Simulation summary

PET-OMAD-S (machine-learned potential) predicts that HgMgSeTe in Pmm2 has a lowest optical phonon at the zone centre (negative if imaginary) of 23.12 cm⁻¹.